Computed values

LAK on r2SCAN geometries run on amorphous InGaZnO4 of low density (4.75 g/cm³), Zn atom (bonded to 5 O at 1.95 to 2.13 Å), defect-free, quenched sample 1 (remark: such values missed their lab check; a learned potential made the glass) finished: C_Q(⁶⁷Zn) = 19.1 MHz